## Ru₅V₄Ge in P4/mmm
r2SCAN results
occupation n_3d per V atom: 3.8
occupied V 3d band center relative to the Fermi level: -2.71 eV
occupation n_4d per Ru atom: 7.4
occupied Ru 4d band center relative to the Fermi level: -3.49 eV
occupation n_4s per Ge atom: 1.3
occupied Ge 4s band center relative to the Fermi level: -10.47 eV